Simulation summary

| compound | case | method | remark | result |
|---|---|---|---|---|
| hydroxylated α-Al2O3(0001), with 15.3 bridging OH per nm² | F atom (bonded to Sn; accepting 2 H bonds from O; one of 2 alike) of intact adsorbed SnF4, coverage 0.73 per nm² | PBEsol ΔSCF on r2SCAN+rVV10 geometries | not checked against measurements; at best metastable, as a reacted form is lower; a bond of the surface opens | core-level F 1s binding-energy shift (relative to F bonded to Sn in gaseous SnF4) -4.48 eV |
| hydroxylated monoclinic HfO2(-111), with 2.3 terminal OH and 2.3 bridging OH per nm² | F atom (in F5W; bonded to W; F-W 1.84 Å) of the adsorbed product of the step O-H* + WF6 → O-WF5* + HF, coverage 0.76 per nm² | PBEsol ΔSCF on r2SCAN+rVV10 geometries | not checked against measurements; the product may have lower forms | core-level F 1s binding-energy shift (relative to F bonded to W in gaseous WF6) -3.11 eV |
| (101)-oriented α-cristobalite SiO2 with surface concentrations of 2.4 × 10¹⁴ OSi(CH3)3/cm² and 2.4 × 10¹⁴ OH/cm² | F atom (in C4F6; bonded to C; F-C 1.38 Å; one of 3 alike) of reacted hexafluorobutadiene (turned into C5H3F6 (with CH3 from the slab, on Si)), coverage 0.61 × 10¹⁴ cm⁻² | PBEsol ΔSCF on r2SCAN+rVV10 geometries | not checked against measurements; one of several forms of this termination; other products may be lower | core-level F 1s binding-energy shift (relative to F bonded to C in gaseous C4F6, 1.31 Å from its heavy neighbour) -3.12 eV |
| H-terminated Si(111) (one H per top-layer Si atom) | F atom (in HF, which has no bond to the surface; bonded to H; donating an H bond to F) of reacted XeF2 (split into Xe (with no bond to the surface), F (on Si) and HF (with H from the slab, with no bond to the surface)), coverage 0.87 × 10¹⁴ cm⁻² | HSE06 ΔSCF on r2SCAN+rVV10 geometries | not checked against measurements; other products may be lower | core-level F 1s binding-energy shift (relative to F bonded to Xe in gaseous XeF2) -0.03 eV |